Simulation summary

monoclinic MgAu₃Cu in C2/c, neutral magnesium vacancy, calculated in a cell of 30 atoms / DFT-r2SCAN / density of states within about 0.4 eV of the Fermi energy 0.290 states/eV per atom
trigonal La₇YCo₃ in P3, neutral oxygen interstitial defect, calculated in a cell of 33 atoms / HSEsol / density of states within about 0.4 eV of the Fermi energy 0.821 states/eV per atom
rock-salt ScS in Fm-3m, C substituting for S, 1 in 16 / DFT-r2SCAN / density of states within about 0.4 eV of the Fermi energy 0.518 states/eV per atom
orthorhombic ZrCoSi in Pnma, titanium-for-zirconium substitution, sublattice concentration 1/8 / DFT-HSE06 / density of states within about 0.4 eV of the Fermi energy 0.458 states/eV per atom
monoclinic Nb₉Te₄Se₂ in C2/m / r2SCAN+D3(BJ) (remark: doubtful: the average over energy may be far from the value at the Fermi level itself, and can even change the other way) / density of states within about 0.4 eV of the Fermi energy 0.517 states/eV per atom
trigonal Hf₆CN₂ in P3̄1m, neutral carbon self-interstitial, calculated in a cell of 27 atoms / DFT-PBEsol / density of states within about 0.4 eV of the Fermi energy 0.555 states/eV per atom
orthorhombic La₂Ir₃AgSb₄ in C222, tin-for-antimony substitution (site 3 of 3), sublattice concentration 1/12 / DFT-PBEsol / density of states within about 0.4 eV of the Fermi energy 0.496 states/eV per atom
cubic Nb₆FeRh in Pm3̄ / DFT-HSE06 / density of states within about 0.4 eV of the Fermi energy 0.498 states/eV per atom